[r2SCAN+U] CdV2O4 (#88): mean spins with what they induce (V) = 2 μB
[r²SCAN] Sr2Mn2O5 (#55): mean spins with what they induce (Mn) = 3.86 μB
[r2SCAN+U] NaLiWCl6 (#163): mean spins with what they induce (W) = 2 μB
[r²SCAN] Sc3MgCo (#11): mean spins with what they induce (Co) = 1.25 μB
[r2SCAN+U+rVV10] FeVO4 (P-1): mean spins with what they induce (Fe) = 5 μB
[r²SCAN] Ag2P2O7 (#12): mean spins with what they induce (Ag) = 0.70 μB
[r2SCAN+U] 2H delafossite cuprous ferrite: mean spins with what they induce (Fe) = 5 μB
[r²SCAN] ScCoSb (#186): mean spins with what they induce (Co) = 0.91 μB
[r2SCAN+U+rVV10] CrGe2F6 (#15): mean spins with what they induce (Cr) = 4 μB
[r2SCAN+rVV10] C26H24MnN6O2S2 (#2): mean spins with what they induce (Mn) = 5 μB
[r2SCAN+U] YFeF5 (#15): mean spins with what they induce (Fe) = 4 μB
[r²SCAN] CuVS2 (#194) (remark: With all its spins parallel, the crystal lies 31 meV per spin above this order in r2SCAN, which is far less than in the model. So its spins don't follow the model, and none of these values can be relied on): mean spins with what they induce (V) = 0.67 μB